NaFr2SbCl6 [Fm-3m] by r²SCAN+rVV10 shifted to the HSE06 gap → direct absorption onset at α = 10 μm⁻¹ 4.16 eV, direct-transition absorption coefficient α(589 nm) 0.00 per μm, ideal solar conversion efficiency of a 0.5 micron thick PV cell without phonon-assisted absorption 0.0 %